| Formula | Space group | measured | Theory | Remark | Result |
|---|---|---|---|---|---|
| NbRu2Zn | Fm-3m | - | PET-OMat-S (machine-learned potential) | - | arithmetic mean of the Voigt and Reuss shear moduli 64.16 GPa; polycrystalline Young's modulus (Hill) 174.3 GPa; stiffness matrix element C11 256.2 GPa; stiffness matrix element C12 178.7 GPa; stiffness matrix element C44 89.96 GPa; ν_H 0.358 |
| B3AlSb3As | Pmm2 | - | r2SCAN meta-GGA | - | arithmetic mean of the Voigt and Reuss shear moduli 69.57 GPa; polycrystalline Young's modulus (Hill) 167.1 GPa; ν_H 0.201; estimated Vickers hardness (empirical correlation) 10.51 GPa; longitudinal wave velocity of the polycrystalline aggregate 5.906 km s⁻¹; S-wave velocity of the polycrystalline material 3.614 km s⁻¹ |
| FeBi2TiO6 | R-3 | - | PET-OMat-S (machine-learned potential) | - | arithmetic mean of the Voigt and Reuss shear moduli 41.83 GPa; polycrystalline Young's modulus (Hill) 110.1 GPa; stiffness matrix element C11 170.8 GPa; stiffness matrix element C12 100.7 GPa; stiffness matrix element C13 52.11 GPa; stiffness matrix element C33 157.1 GPa |
| CsGeBiI6 | P312 | - | vdW-DF-C09 | doubtful: it relaxed to a cell whose proportions differ from the given one's by over 8% | arithmetic mean of the Voigt and Reuss shear moduli 3.35 GPa; polycrystalline Young's modulus (Hill) 9.27 GPa; stiffness matrix element C11 23.68 GPa; stiffness matrix element C12 16.03 GPa; stiffness matrix element C13 9.41 GPa |
| GaAgS2 | R-3m | GaAgS2 (I-42d): shear modulus 19 GPa, Young's modulus 52 GPa | DFT (PBEsol) | - | arithmetic mean of the Voigt and Reuss shear moduli 17.10 GPa; polycrystalline Young's modulus (Hill) 47.60 GPa; stiffness matrix element C11 101.2 GPa; stiffness matrix element C12 37.04 GPa; stiffness matrix element C13 42.86 GPa |
| Al2NbZr3C2 | P-6m2 | - | MACE-MPA-0 (machine-learned potential) | - | arithmetic mean of the Voigt and Reuss shear moduli 80.70 GPa; polycrystalline Young's modulus (Hill) 201.8 GPa; largest normal-mode wavenumber at the simulation cell's Brillouin-zone center 495.5 cm^-1; configurational energy (P3m1 ordering taken as zero) 0.546 meV per atom; ν_H 0.250; longitudinal wave velocity of the polycrystalline aggregate 6.603 km s⁻¹ |
| Ca2Mg5Si3 | P4mm | - | PET-MAD-S 1.6 (machine-learned potential) | - | arithmetic mean of the Voigt and Reuss shear moduli 33.52 GPa; polycrystalline Young's modulus (Hill) 81.49 GPa; stiffness matrix element C11 91.59 GPa; stiffness matrix element C12 17.78 GPa; stiffness matrix element C13 27.25 GPa; stiffness matrix element C33 104.4 GPa |
| ScYCs2S4 | P-3m1 | - | r2SCAN meta-GGA | - | arithmetic mean of the Voigt and Reuss shear moduli 28.40 GPa; polycrystalline Young's modulus (Hill) 71.04 GPa; stiffness matrix element C11 85.03 GPa; stiffness matrix element C12 29.18 GPa; stiffness matrix element C13 25.38 GPa |
| CeCs2Cl6 | Fm-3m | - | DFT (PBEsol) | - | arithmetic mean of the Voigt and Reuss shear moduli 4.83 GPa; polycrystalline Young's modulus (Hill) 12.51 GPa; stiffness matrix element C11 15.14 GPa; stiffness matrix element C12 7.65 GPa; stiffness matrix element C44 5.73 GPa |
| Ti3Co3GeSi2 | P-6 | - | SevenNet-0 (machine-learned potential) | - | arithmetic mean of the Voigt and Reuss shear moduli 51.26 GPa; polycrystalline Young's modulus (Hill) 139.5 GPa; stiffness matrix element C11 219.8 GPa; stiffness matrix element C12 127.8 GPa; stiffness matrix element C13 145.3 GPa; stiffness matrix element C33 229.6 GPa |
| SnMgF6 | R-3 | - | PBEsol+D3 | doubtful: it relaxed to a cell whose proportions differ from the given one's by over 8% | arithmetic mean of the Voigt and Reuss shear moduli 34.26 GPa; polycrystalline Young's modulus (Hill) 83.02 GPa; stiffness matrix element C11 81.12 GPa; stiffness matrix element C12 11.56 GPa; stiffness matrix element C13 41.17 GPa |
| Fr4HgP2 | R-3m | - | PET-MAD-S 1.6 (machine-learned potential) | - | arithmetic mean of the Voigt and Reuss shear moduli 6.90 GPa; polycrystalline Young's modulus (Hill) 18.22 GPa; stiffness matrix element C11 26.93 GPa; stiffness matrix element C12 12.93 GPa; stiffness matrix element C13 9.26 GPa; stiffness matrix element C33 36.36 GPa |